Computed values

Task: estimate the transition-state theory on HSE06-D3(BJ)//r2SCAN+rVV10 with a CCSD(T) cluster correction result for the etch step (*O)3SiCl + HCl(g) → (*O)2SiCl2 + *OH (HCl breaking the Si-O back bond) on α-cristobalite SiO2(101) with 4.9 Cl per nm² (1.63 nm² cell) (remark: r2SCAN+rVV10 missed its lab check on barriers).
Answer: log₁₀[r(1 Torr, 25 °C)/s⁻¹] for reaction from the gas phase (r per free site) -27.7, log₁₀[r(1 Torr, 250 °C)/s⁻¹] for reaction from the gas phase (r per free site) -14.9, log₁₀[r(1 Torr, 600 °C)/s⁻¹] for reaction from the gas phase (r per free site) -8.1, log₁₀ of the surface reaction rate constant k (s⁻¹) from the adsorbed state at 25 °C -21.1 and log₁₀ of the surface reaction rate constant k (s⁻¹) from the adsorbed state at 250 °C -7.4